First-principles data

1. amorphous SiO$_2$ surface with an OH density of 4.1 nm⁻², reaction O-H* + WF6 → O-WF5* + HF at a full inhibitor layer of (dimethylamino)trimethylsilane (bound by SiMe3(NMe2) + H* → SiC3H9* + C2H7N; 2.8 per nm²), less one molecule per cell,, 1.45 nm² periodic slab, gas held at 10 Pa: transition-state theory on r2SCAN+rVV10 (remark: not checked against measurements; one patch of a glass that a learned potential made; the slab has a lower form; with estimated vibrations) Arrhenius activation energy E$_a$ with the adsorbed state as initial state, T = 400 °C 0.87 eV, log10 of the prefactor of the reaction from the adsorbed state in s⁻¹ at 400 °C 11.5, log k (base 10, k in s⁻¹) for the surface reaction from the adsorbed state at 400 °C 5.0, log10 of the reverse rate constant in s⁻¹ at 400 °C 9.1, decadic logarithm of the reaction probability per incident molecule at 400 °C -8.5